First-principles data

the reaction cyclo[C(CHCH)CCHCHCH]* + O* → cyclo[C(CHC)CCHCHCH]* + OH* on Rh(211) by rev-vdW-DF2 (remark: this method missed its lab check) => activation barrier from the separately adsorbed reactants 0.93 eV
surface step ScHCl2* + H* → ScCl2* + H2* on the Al/Sc-terminated (111) face of Al3Sc by r2SCAN+rVV10//rev-vdW-DF2 (remark: the same calculation in rev-vdW-DF2 missed its lab check; the saddle is only one stage's, and another may be higher; DFT didn't follow the whole path) => activation barrier from the separately adsorbed reactants 0.94 eV
surface reaction Al(CH3)(ads) + H(ads) → Al(ads) + CH4(ads) on Mo(110) by r2SCAN+rVV10//rev-vdW-DF2 (remark: the same calculation in rev-vdW-DF2 missed its lab check; only an estimate, as no saddle converged) => activation barrier from the separately adsorbed reactants 1.38 eV
reaction Ti(N(CH3)2)3(NH2)(Cp)* + H* → Ti(N(CH3)2)2(NH2)(Cp)* + HN(CH3)2* on N/Ti-terminated TiN(100) by rev-vdW-DF2 (remark: this method missed its lab check; the saddle is only one stage's, and another may be higher; DFT didn't follow the whole path) => activation barrier from the separately adsorbed reactants 0.85 eV